[rev-vdW-DF2] bare W(110), ordered monolayer of the phosphonic acid C6H6F9O3P (R-PO(OH)2 → RPO3H* + ½ H2, R = 1H,1H,2H,2H-perfluorohexyl), 3.54 molecules per nm², 1 per cell (remark: this kind of calculation missed its lab check): monolayer thickness d between the uppermost atoms of the uncoated substrate and of the molecules, neglecting H = 10.8 Å
[rev-vdW-DF2] pristine Cu(111), ordered monolayer of the amine C10H6F17N (R-NH2 → RNH2*, R = 1H,1H,2H,2H-perfluorodecyl), grafting density 3.64 molecules/nm², 2 per simulation cell (remark: this kind of calculation missed its lab check): monolayer thickness d between the uppermost atoms of the uncoated substrate and of the molecules, neglecting H = 14.4 Å